Calculations on PbTiSe3 (P4mm) with r²SCAN yield a calculated density of 5.733 g/cm³, an avg. NN distance rNN of 2.527 angstrom, an a of 4.897 angstrom, a cell length c of 5.941 angstrom and a d_avg (Se site to first-shell neighbours) of 2.510 angstrom.